At the r²SCAN level, monoclinic AlAs$_{3}$In$_{3}$Sb [Pm, No. 6] shows an average nearest-neighbor distance at the 4-coordinate Al site of 2.561 Å.